Within r²SCAN, Al_Zn in MgZn₇Se₈ (F4̄3m) (ordered alloy, 24g site, 4 Se neighbours at a mean 2.46 Å) is found to have a distance from the Al atom to its nearest neighbour, Se (charge +1) of 2.40 Å and a displacement of the Al atom from the lattice site (charge +1) of 0.01 Å.